First-principles data

scandium monogermanide (space group No. 63) was studied in r2SCAN-L, where its DOS near E$_F$ (about ±0.2 eV) equals 0.506 states/eV per atom and its ⟨v$_F$⟩ equals 4.411 10⁵ m/s.

Within HSE06, Cu$_2$AuIn$_2$ (space group No. 156) (lattice parameters set to Ni$_2$AuIn$_2$ values) is found to have a DOS near E$_F$ (about ±0.2 eV) of 0.222 states/eV per atom.

Within WC, Y$_3$Cu$_2$Al (space group No. 123) is found to have a DOS near E$_F$ (about ±0.2 eV) of 0.608 states/eV per atom.

Within HSE12s, AgPt$_2$Zn$_2$Ga$_2$ (space group No. 166) is found to have a DOS near E$_F$ (about ±0.2 eV) of 0.242 states/eV per atom.

Pd$_2$Cu$_2$Sn (space group No. 107) (lattice parameters set to Au$_2$Cu$_2$Sn values) was studied in PBEsol, where its DOS near E$_F$ (about ±0.2 eV) equals 0.410 states/eV per atom.

Within rSCAN, Ba2TaSnO6 (space group P4/mmm) (at 8 GPa) is found to have a DOS near E$_F$ (about ±0.2 eV) of 0.263 states/eV per atom.

Within PBEsol, In$_2$GaAs$_2$Sb (space group No. 156) ([0001] axis strained by +1.6%, remaining dimensions unchanged) is found to have a DOS near E$_F$ (about ±0.2 eV) of 0.076 states/eV per atom, an E$_{strained}$ − E$_{unstrained}$ of 2.336 meV per atom and a uniaxial stress (tension positive) of 1.613 GPa.

In$_2$BNAs$_2$ (space group No. 8) (lattice parameters set to In$_2$BNP$_2$ values) was studied in r2SCAN, where its DOS near E$_F$ (about ±0.2 eV) equals 0.060 states/eV per atom.

Within PBEsol, GaAlNSb (space group No. 156) is found to have a DOS near E$_F$ (about ±0.2 eV) of 0.341 states/eV per atom.

Within MS0, Pt$_3$Rh (space group No. 221) is found to have a DOS near E$_F$ (about ±0.2 eV) of 1.637 states/eV per atom and a ⟨v$_F$⟩ of 3.385 10⁵ m/s.

Within PBEsol, Pd$_2$In$_3$ (space group No. 164) (uniaxial strain ε = -2.4% along [0001]) is found to have a DOS near E$_F$ (about ±0.2 eV) of 0.299 states/eV per atom, an E$_{strained}$ − E$_{unstrained}$ of 4.621 meV per atom and a uniaxial stress (tension positive) of -2.991 GPa.

Y$_2$SnN$_2$ (space group No. 139) was studied in HSE06, where its DOS near E$_F$ (about ±0.2 eV) equals 0.126 states/eV per atom.